First-principles data

AuSnTe in Pca21 by r2SCAN+rVV10 => plasma frequency 3.68 eV, rms Fermi velocity 5.29 ×10⁵ m/s, resistivity times mean free path 21.6 ×10⁻¹⁶ Ω m², lowest plasma frequency 3.49 eV, highest plasma frequency 3.91 eV, resistivity times mean free path along best axis 19.8 ×10⁻¹⁶ Ω m²
Pd2AuBi in P4/mmm, no. 123 by DFT-r2SCAN => volume 18.4 Å³ per atom
Zr3Fe8Al in R3m, no. 160 by DFT-r2SCAN => net moment 1.24 μB per atom
Rb3IrH6 in Fm-3m by DFT-r2SCAN => elastic constant (C11) 53.7 GPa, elastic constant (C12) 13.0 GPa, elastic constant (C44) 13.4 GPa
CuAl3P2Se2 in P-4m2, no. 115 by DFT-r2SCAN => hole mass (in the ab plane) 0.98 m_e, hole mass (along c) 4.2 m_e
Ce(CN2)Cl in P2_1/m, no. 11 by DFT-r2SCAN => volume 15.7 Å³ per atom
C10H12Cl6FeO8Ru2 in P2_1/c, no. 14 by r2SCAN+U+rVV10 => volume 13.6 Å³ per atom
Au5ZnGa in Cmcm, no. 63 by DFT-r2SCAN => interband ε2 (3 eV) 8.7, interband ε2 (5 eV) 4.9